First-principles data

When rhombohedral sodium thallium niobium oxide NaTl₄Nb₃O₁₄ [R-3m] is calculated with HSE06 hybrid DFT, the calculated Eg is 2.04 eV.

We ran HSE06 hybrid DFT on RbSr5Cr8P8 [Cm] and found that its calculated Eg is 0.00 eV.

We ran HSE06 hybrid DFT on monoclinic NaLiV₂Mo₂O₁₂ [C2/m] and found that its calculated Eg is 0.00 eV.

When Si12B13O24N13 [P-6] is calculated with DD-r2SCANH, the calculated Eg is 6.39 eV.

We ran HSE06 hybrid DFT on orthorhombic Cs₂MgSiS₄ [Fddd] and found that its calculated Eg is 4.36 eV.

We ran HSE06 with spin-orbit coupling on monoclinic Ca-Au-Bi compound Ca₂AuBi [P2₁/m] and found that its calculated Eg is 0.50 eV.

We ran r2SCAN meta-GGA on Y2MgCu2 [P4/mbm] and found that its calculated Eg is 0.00 eV.

We ran r2SCAN+rVV10 on monoclinic NaSrCdInS₄ [P2/m] and found that its calculated Eg is 1.81 eV.

When tetragonal Mg-Ga compound MgGa₃ [I-42d] is calculated with HSE06 hybrid DFT, the calculated Eg is 0.00 eV.

When cubic zinc tungsten oxide Zn₃W₃O₈ [P2₁3] is calculated with HSE06 hybrid DFT, the calculated Eg is 2.23 eV.

We ran HSE06 hybrid DFT on LiScTi2O6 [R3] and found that its calculated Eg is 5.22 eV.

We ran HSE06 hybrid DFT on cubic rubidium bismuth oxide Rb₃BiO₃ [P2₁3] and found that its calculated Eg is 4.31 eV.

We ran DD-r2SCANH on triclinic LiCa₂Mg₂AlN₄ [P-1] and found that its calculated Eg is 4.58 eV.

We ran G0W0 with spin-orbit coupling on Cd3SiAs2S2 [P-4m2] and found that its calculated Eg is 0.53 eV.

We ran r2SCAN meta-GGA on monoclinic IrSiSe [P2₁/c] and found that its calculated Eg is 1.18 eV.

When monoclinic LiVO(P₂O₇) [P2₁/c] is calculated with GW (G0W0 from r2SCAN), the calculated Eg is 4.19 eV.

Experimentally, GaSe (layered) has a band gap of 2.05 eV (300 K, direct). When trigonal GaSe (gallium selenide) [P-3m1] is calculated with HSE06 hybrid DFT, the calculated Eg is 1.63 eV.

When triclinic EuGa₃Nb₁₂O₃₅F [P1] is calculated with HSE06 hybrid DFT, the calculated Eg is 0.69 eV.

When rhombohedral NaTl₂Ba(BO₃)₃ [R3] is calculated with HSE06 hybrid DFT, the calculated Eg is 2.36 eV.

When YBiW2O9 [C2/c] is calculated with HSE06 hybrid DFT, the calculated Eg is 5.25 eV.

We ran HSE06 hybrid DFT on monoclinic Ru₄TeSe₇ [P2₁] and found that its calculated Eg is 1.08 eV.

We ran HSE06 hybrid DFT on Ti7TcO16 [P21/m] and found that its calculated Eg is 2.31 eV.

When KHf3V8O24 [P1] is calculated with HSE06 hybrid DFT, the calculated Eg is 2.28 eV.

When tetragonal barium nickel carbide BaNiC₂ [P4/nmm] is calculated with HSE06 hybrid DFT, the calculated Eg is 0.86 eV.